Simulation summary

FeHfSi [Pnma, No. 62] by DFT-PBEsol => bulk modulus K 197 GPa
PtBa<sub>2</sub> [R-3m, No. 166] by r2SCAN+rVV10 => bulk modulus K 15 GPa
C14 Os<sub>2</sub>Sc by DFT-r2SCAN => bulk modulus K 252 GPa
Co<sub>2</sub>LiS<sub>4</sub> [Fd-3m, No. 227] by DFT-r2SCAN => bulk modulus K 86 GPa
IrNi<sub>31</sub>Mo<sub>16</sub> [Fmm2, No. 42] by DFT-r2SCAN => bulk modulus K 259 GPa
Sn<sub>2</sub>Sc<sub>4</sub>N [I4/mmm, No. 139] by DFT-r2SCAN => bulk modulus K 89 GPa
LuBi3O6 [R-3] by DFT-r2SCAN => bulk modulus K 60 GPa
W<sub>8</sub>Sc<sub>7</sub>CoSr<sub>16</sub>O<sub>48</sub> [P1, No. 1] by r2SCAN+U => bulk modulus K 159 GPa
V<sub>4</sub>Ag<sub>3</sub>O<sub>12</sub> [P1, No. 1] by r2SCAN+U => bulk modulus K 71 GPa
IrSc<sub>6</sub>O<sub>12</sub> [R-3, No. 148] by r2SCAN+rVV10 => bulk modulus K 182 GPa
ThTb<sub>3</sub>N<sub>4</sub> [Cmmm, No. 65] by DFT-r2SCAN => bulk modulus K 174 GPa
Zn<sub>2</sub>Ba [Imma, No. 74] by r2SCAN+rVV10 => bulk modulus K 34 GPa
WTa [Fd-3m, No. 227] by DFT-r2SCAN => bulk modulus K 259 GPa
Sc3Te [Cmcm] by DFT-r2SCAN => bulk modulus K 69 GPa
NiZr24W7N48 [Cm] by DFT-r2SCAN => bulk modulus K 189 GPa
Re<sub>4</sub>Hf<sub>9</sub>O<sub>3</sub> [P6<sub>3</sub>/mmc, No. 194] by r2SCAN+rVV10 => bulk modulus K 204 GPa
AlInTe<sub>3</sub> [Cc, No. 9] by DFT-r2SCAN => bulk modulus K 24 GPa
Au<sub>12</sub>Pd<sub>5</sub>Ba<sub>2</sub> [R-3m, No. 166] by DFT-r2SCAN => bulk modulus K 117 GPa
Gd<sub>4</sub>SiI<sub>5</sub> [C2/m, No. 12] by DFT-r2SCAN => bulk modulus K 25 GPa
CrCoSi [Pnma] by DFT-r2SCAN => bulk modulus K 169 GPa
HfTi3CN3 [Pm-3m] by DFT-r2SCAN => bulk modulus K 283 GPa
CaLi<sub>2</sub>SiSe<sub>4</sub> [I-42m, No. 121] by r2SCAN+rVV10 => bulk modulus K 41 GPa
CoCu<sub>2</sub>TeO<sub>6</sub> [I2<sub>1</sub>2<sub>1</sub>2<sub>1</sub>, No. 24] by r2SCAN+U => bulk modulus K 166 GPa
Y3CdO [Pm-3m] by r2SCAN+rVV10 => bulk modulus K 87 GPa